Computed values

PBEsol on r2SCAN+rVV10 geometries gives a free-standing TiO₂(110) thin film (rutile, P42/mnm, 6 cation layers) (2×1 in-plane supercell, bare slab, 1 Ta replacing Ti plus 1 N replacing O in a 38 Å² cell, dopants one cation layer below the surface) (remark: not checked against measurements) a solution energy (taking up monoclinic TaON and giving off rutile TiO2) of 0.566 eV per Ta and a change on doping in the vacuum-level step (face near the dopants minus far face) of 0.11 eV.